| formula | case | method | remark | vertical transition energy for radiative electron capture, initial charge state +1 [eV] | vertical photoionization energy for hole emission from charge state +1 [eV] |
|---|---|---|---|---|---|
| 4H-silicon carbide | Y_{Si}, on the quasi-cubic site of Si, net spin 0 μB at charge +1 and 1 μB at charge 0 | r2SCAN | the spin is unsure; may be a broken-symmetry spin state; one charge would lose its carrier to a band; such energies were too low in their lab check | 2.38 | 0.22 |